Simulation summary

When an In atom (bonded to 5 O; 3.16 Å from the defect) at an O vacancy holding one H (charge +1; as H on metal; the missing O was bonded to 1 In, 1 Ga and 1 Zn; nearest metals In at 1.7 Å, Zn at 2.1 Å, Ga at 2.4 Å, In at 3.2 Å and In at 3.4 Å) in amorphous In-Ga-Zn-O (In:Ga:Zn = 2:3:1) is calculated with r2SCAN (remark: not checked against measurements; a learned potential made the glass; includes a lasting rearrangement of the glass; without the cell's charged background, about 0.2 eV higher per unit of positive charge; with the core hole its sign may differ), the initial-state indium 1s core-electron binding energy minus its mean value in the film without defects is 0.00 eV and the In 1s binding energy shift in the initial-state approximation, relative to the same atom without the defect is -0.12 eV.

When the reaction Ga(NMe2)* + Cl* + HNMe2(g) → Ga(NMe2)2* + HCl(g) at a top Ga atom (originally bonded to 3 N and 2 Cl) on GaN(0001) with 75 % Cl coverage relative to top-layer Ga (1.05 nm² cell) is calculated with r2SCAN+rVV10 (remark: not checked against measurements; a state may be metastable; the polar slab has an unscreened field), the ligand uptake energy (negative = exothermic) is 2.16 eV.

We ran harmonic transition-state theory on RPBE//rev-vdW-DF2 on the reaction N2H4* → NH2NH* + H* on Ru(10-15) precovered with 2.4 Me-amd per nm² (1.69 nm² cell, Me-amd: N,N'-dimethylacetamidinate) (remark: the barrier may be too high, as the path starts above the reactants' lowest state; any barrier to entering the layer is left out) and found that its log₁₀ of the reaction probability per gas-surface collision at 300 °C, without blocking by the layer is -9.8.

We ran RPBE on r2SCAN geometries on vacancy-mediated migration of Cu in IrAl (Pm-3m) (on Ir's site, paired with a vacancy of Ir) (remark: not checked against measurements; may not be converged with the cell's size) and found that its E_b(solute–vacancy), with E_b > 0 for attraction is -0.11 eV.